Compound	Symmetry	Functional	Lowest zone-centre optic mode frequency (negative when imaginary) [1/cm]
cobalt nickel boride (CoNiB₂)	C2/m, monoclinic	MACE-MPA-0 (machine-learned potential)	163.1